Formula	Case	Method	Remark	Result
the reaction SiH3CH3* → CH3* + SiH3* on Si-terminated Mo3Si(110) precovered with 17.7 F per nm²	1.35 nm² cell	optB88-vdW//rev-vdW-DF2	the same calculation in rev-vdW-DF2 missed its lab check on clean surfaces' barriers; the surface itself rearranges; the layer rearranges into a higher form than its reference, and a lower one may exist; only an estimate, as no saddle converged	activation energy from the adsorbed reactant 3.89 eV; reverse reaction barrier with respect to separately adsorbed products 1.22 eV; saddle-point energy with respect to the gaseous reactant 3.52 eV
reaction Mo(N(CH3)2)4* → Mo(CH3NCH2)(N(CH3)2)3* + H* on Si-terminated tetragonal MoSi2(112) precovered with 3.6 N(CH3)2 per nm²	lateral cell area: 1.65 nm²	r2SCAN+rVV10//rev-vdW-DF2	the same calculation in rev-vdW-DF2 missed its lab check on clean surfaces' barriers	activation energy from the adsorbed reactant 1.03 eV; saddle-point energy with respect to the gaseous reactant 0.21 eV
elementary step SiH₃N(CH₃)₂* → SiH₂N(CH₃)₂* + H* on the Si termination of TaSi₂(101̄2) at 7.9 nm⁻² Cl precoverage	lateral cell area: 1.53 nm²	RPBE//rev-vdW-DF2	the surface itself rearranges; the layer rearranges into a higher form than its reference, and a lower one may exist; an adsorbed state may be short-lived; it may split as it lands; the layer has a lower arrangement that the search missed; may include a further rebuilding of the surface; the reactant is unbound in this method, so this means little	activation energy from the adsorbed reactant 0.22 eV
the reaction HCOOH* → HCO* + OH* on Ir(111) precovered with 2.9 PF3 per nm²	1.03 nm² cell	RPBE//rev-vdW-DF2	-	activation energy from the adsorbed reactant 0.77 eV; reverse reaction barrier with respect to separately adsorbed products 0.28 eV; ΔETS relative to the clean surface (gas-phase reference for both) 0.17 eV
reaction Co(iPr-dad)2* → Co(CH3CH(CH3)NCHCNCH(CH3)CH3)(iPr-dad)* + H* on Si-terminated CoSi2(111) precovered with 5.4 Cl per nm²	1.49 nm² cell, iPr-dad: 1,4-diisopropyl-1,4-diazabutadiene	rev-vdW-DF2	this method missed its lab check on clean surfaces' barriers; the barrier may be too high, as the path starts above the reactants' lowest state	activation energy from the adsorbed reactant 1.02 eV; ΔETS relative to the clean surface (gas-phase reference for both) -0.35 eV
CH₂CCHC* → CHCCHC* + H* on Rh(100)	-	optB88-vdW//rev-vdW-DF2	the same calculation in rev-vdW-DF2 missed its lab check	activation energy from the adsorbed reactant 0.29 eV
reaction Al(dmap)I* → AlI* + dmap* on Al-terminated NiAl(100)	dmap: 1-dimethylamino-2-propoxide	r2SCAN+rVV10//rev-vdW-DF2	the same calculation in rev-vdW-DF2 missed its lab check; the barrier may be far too high, as the path may not begin at the reactant's lowest pose; DFT didn't follow the whole path	activation energy from the adsorbed reactant 0.87 eV
reaction Mo(PhMe)2* → Mo(cyclo[C(CH2)CHCHCHCHCH])(PhMe)* + H* on Mo(110) precovered with 1.1 PhMe per nm²	lateral cell area: 1.75 nm²	RPBE//rev-vdW-DF2	the barrier may be far too high, as the path may not begin at the reactant's lowest pose; the reactant is unbound in this method, so this means little	activation energy from the adsorbed reactant 0.55 eV